{"compound": "glassy 56Bi2O3·44Ta2O5", "method": "r²SCAN+rVV10", "remark": "a learned potential made the glass; this method failed its lab check; its conductivities tend to be low", "Allen-Feldman thermal conductivity at 300 K [W/(m K)]": 0.585, "thermal diffusivity at 300 K [mm²/s]": 0.276}
{"compound": "amorphous Ge44Sb20Te30Se6", "method": "r²SCAN+rVV10", "remark": "a learned potential made the glass; this method failed its lab check; its conductivities tend to be low", "Allen-Feldman thermal conductivity at 300 K [W/(m K)]": 0.173, "thermal diffusivity at 300 K [mm²/s]": 0.130}